gas-phase reaction AlCl3(thf) → AlCl3 + THF, thf: tetrahydrofuran by a collision-limit estimate on r²SCAN-D4//PBE0-D3(BJ) (remark: not checked against measurements) => upper-limit estimate of log10(k_∞ / s⁻¹) at T = 200 °C 1.5, upper-limit estimate of log10(k_∞ / s⁻¹) at T = 300 °C 4.4, upper-limit estimate of log10(k_∞ / s⁻¹) at T = 400 °C 6.5
the gas-phase reaction [ZnMe(OAc)]2 → 2 ZnMe(OAc) by a collision-limit estimate on ωB97M-V//PBE0-D3(BJ) (remark: not checked against measurements) => upper-limit estimate of log10(k_∞ / s⁻¹) at T = 200 °C 9.1, upper-limit estimate of log10(k_∞ / s⁻¹) at T = 300 °C 10.8, upper-limit estimate of log10(k_∞ / s⁻¹) at T = 400 °C 12.0
gas-phase reaction InF3(PMe3) → InF3 + PMe3 by a collision-limit estimate on r²SCAN-D4//PBE0-D3(BJ) (remark: not checked against measurements) => upper-limit estimate of log10(k_∞ / s⁻¹) at T = 200 °C -0.6, upper-limit estimate of log10(k_∞ / s⁻¹) at T = 300 °C 2.5, upper-limit estimate of log10(k_∞ / s⁻¹) at T = 400 °C 4.7
the gas-phase reaction B(NMe2) → B + NMe2 by a collision-limit estimate on r²SCAN-D4//PBE0-D3(BJ) (remark: not checked against measurements) => upper-limit estimate of log10(k_∞ / s⁻¹) at T = 200 °C -36.0, upper-limit estimate of log10(k_∞ / s⁻¹) at T = 300 °C -26.7, upper-limit estimate of log10(k_∞ / s⁻¹) at T = 400 °C -20.2
the gas-phase reaction GeH2(NH3) → GeH2 + NH3 by a collision-limit estimate on ωB97M-V//PBE0-D3(BJ) (remark: not checked against measurements) => upper-limit estimate of log10(k_∞ / s⁻¹) at T = 200 °C 6.8, upper-limit estimate of log10(k_∞ / s⁻¹) at T = 300 °C 8.5, upper-limit estimate of log10(k_∞ / s⁻¹) at T = 400 °C 9.7
gas-phase reaction TaCl4(OSiMe3) → TaCl4 + OSiMe3 by a collision-limit estimate on ωB97M-V//PBE0-D3(BJ) (remark: not checked against measurements) => upper-limit estimate of log10(k_∞ / s⁻¹) at T = 200 °C -30.9, upper-limit estimate of log10(k_∞ / s⁻¹) at T = 300 °C -22.1, upper-limit estimate of log10(k_∞ / s⁻¹) at T = 400 °C -15.9
gas-phase reaction GaMe2(NEtMe) → GaMe2 + NEtMe by a collision-limit estimate on CCSD(T)//PBE0-D3(BJ) (remark: not checked against measurements) => upper-limit estimate of log10(k_∞ / s⁻¹) at T = 200 °C -18.5, upper-limit estimate of log10(k_∞ / s⁻¹) at T = 300 °C -11.9, upper-limit estimate of log10(k_∞ / s⁻¹) at T = 400 °C -7.2
the gas-phase reaction AlMe2Cl(thf) → AlMe2Cl + THF, thf: tetrahydrofuran by a collision-limit estimate on PBE0-D3(BJ) (remark: not checked against measurements) => upper-limit estimate of log10(k_∞ / s⁻¹) at T = 200 °C 6.9, upper-limit estimate of log10(k_∞ / s⁻¹) at T = 300 °C 9.0, upper-limit estimate of log10(k_∞ / s⁻¹) at T = 400 °C 10.4